Simulation summary

Formula & Space group & Theory & Remark & Result \\
\hline
sodium chloride (110) grown on Ag$_{2}$SiS$_{3}$(001) & - & r2SCAN+rVV10 & - & work of separation 0.313 J/m²; minimum distance across the interface d$_{min}$ 2.65 Å; interface dipole -0.339 eV \\
monoclinic Ti$_{3}$PbCa$_{4}$O$_{12}$ & No. 4 & r2SCAN meta-GGA & - & theoretical density 4.95 g/cc; formation energy ΔE$_{cp}$ relative to the most competing phases 25 meV atom⁻¹; E$_{coh}$ 6.02 eV per atom \\
orthorhombic Rh$_{4}$ScSi$_{2}$ & No. 62 & r2SCAN meta-GGA & - & adhesion work on the Cu(001) surface (r2SCAN meta-GGA) 2.60 J/m²; wetting ratio W$_{ad}$/2γ with Cu(001) (r²SCAN) 0.74 \\
P4/nmm LaOCl(001) on Pm-3m BaSnO3(100) & - & r2SCAN+rVV10 & - & work of separation 0.625 J/m²; minimum distance across the interface d$_{min}$ 2.68 Å; interface dipole -0.809 eV \\
amorphous Ge2Ta2O9 on GaN & - & dielectric-dependent PBE0 & a learned potential made the glass & calculated E$_{g}$ (insulator) 6.46 eV \\
fcc cobalt(100)/strontium polonide (100) & - & r2SCAN+rVV10 with HSE06 band edges & this method failed a lab check: a barrier's change between two metals on one substrate & n-type barrier height 0.492 eV; p-type barrier height 1.00 eV \\
hexagonal gallium nitride (11$\bar{2}$0) deposited on tantalum(V) nitride (110) & - & r2SCAN+rVV10 with HSE06 band edges & - & VBO (film relative to the substrate) 0.184 eV; CBO (film relative to the substrate) 1.15 eV \\
aluminum phosphide (110) grown on lead sulfide (100) & - & r2SCAN+rVV10 & - & work of separation 0.663 J/m²; minimum distance across the interface d$_{min}$ 2.27 Å; interface dipole 1.34 eV \\
tetragonal AlFeNa$_{2}$O$_{4}$ & No. 76 & r2SCAN+U, for one domain at 0 K & - & absolute c-axis piezoelectric strain coefficient d$_{33}$ 0.0 pC/N \\
tetragonal Ca₂Sm₂MgMn₄As₄O₄ & I4/mmm & r2SCAN meta-GGA & 4f moments left out & largest atomic magnetic moment 3.83 Bohr magnetons; μ_0M_s 0.00 T; ferromagnetic stabilization energy relative to the lowest competing magnetic order -511 meV per magnetic atom \\
magnesium fluoride (101) deposited on triclinic HZO(110) [baddeleyite (110)] & - & r2SCAN+rVV10 with HSE06 band edges & - & VBO (film relative to the substrate) -2.71 eV; CBO (film relative to the substrate) 1.56 eV \\
nickel(001)/zinc oxide (10$\bar{1}$0) interface & - & r2SCAN+rVV10 & - & metal–substrate distance 1.85 Å \\